First-principles data

| formula | case | method | remark | result |
|---|---|---|---|---|
| densified amorphous SiO2 | one Ne atom | transition-state theory on r2SCAN+rVV10 | not checked against measurements; the glass is a bond-switching model; uncertain by an order of magnitude or more; a real film may be far more permeable | base-10 logarithm of the dilute-gas permeability P in mol/(m s Pa) at 25 °C, median across 5 cells -28.3; base-10 logarithm of the dilute-gas permeability P in mol/(m s Pa) at 200 °C, median across 5 cells -23.0; base-10 logarithm of the dilute-gas permeability P in mol/(m s Pa) at 400 °C, median across 5 cells -20.3; base-10 logarithm of the dilute-gas permeability P in mol/(m s Pa) at 900 °C, median across 5 cells -17.5 |
| one extra H2O molecule (intact or dissociated into two OH groups) in a-InGaZnO4 (cooling rate 3 K/ps) | at a site beside a void where it rests at charge 0 as two hydroxyls, with O bonded to In at 2.18 Å, In at 2.31 Å, Zn at 2.38 Å, and O bonded to Zn at 2.05 Å, In at 2.12 Å, In at 2.38 Å | HISS | a learned potential made the glass; not checked against measurements, and a related check on crystals missed; one site in one model | energy difference ΔE (two hydroxyls minus intact molecule) -0.29 eV |
| bare Ru(0001) | N atom (in C4H12N2Si; bonded to 2 C and Si, and to Ru of the surface) of reacted SiH2(NMe2)2 (split into C4H13N2Si (on Ru) and H (on Ru)), coverage 0.99 per nm² | RPBE ΔSCF on r2SCAN+rVV10 geometries | not checked against measurements; other products may be lower | core-level N 1s binding-energy shift (relative to N bonded to 2 C and Si in gaseous SiH2(NMe2)2, after adding the adsorbate-free surface's work function) -0.17 eV |
| unsupported 2-cation-layer HfO2 (110) slab cleaved from the tetragonal P42/nmc phase | lattice allowed to relax in the film plane, symmetry kept fixed, areas evaluated as cut, nothing adsorbed, axes of the 3.6 × 3.6 × 5.2 Å cell | one-shot HSE06 on r2SCAN+rVV10 orbitals and geometries | not checked against measurements; the film left that phase as it relaxed, and what it became depends on the search; the k-mesh can miss a band edge | VBM depth below the mean vacuum level of the two faces 6.75 eV; Eea averaged over the two sides 3.18 eV; calculated band gap (counting any surface states) 3.57 eV |
| silicon (Si) | (In_Si–v_Si) defect complex, charge 0, spin 1/2, about C2h symmetry, nucleus: Si with 3 Si at 2.35 to 2.38 Å and 1 In at 2.86 Å, with the most spin, mean of 2 alike | HSE06 | sensitive to the k-mesh; the isotropic part lacks core polarization | smallest-magnitude principal value of the ²⁹Si hyperfine tensor -164 MHz; middle principal silicon-29 HFC value by magnitude -165 MHz; silicon-29 hyperfine interaction along the principal axis of strongest coupling -234 MHz |